At the r2SCAN+rVV10 level, a surface Ga atom (bonded to 3 N, and to C of the adsorbate; 0.1 Å above the adsorbate-free surface's top heavy atom; one of 2 alike) beside reacted GaMe3 (split into CH3Ga (on Ga and N) and 2 × CH3 (on Ga)) on bare GaN(10-10) (coverage 1.01 per nm²) (remark: other products may be lower) shows a shortest Ga–N bond of 1.96 Å, a max. Ga-N bond distance of 2.02 Å and a substrate–adsorbate bond distance d(Ga–C) of 1.97 Å.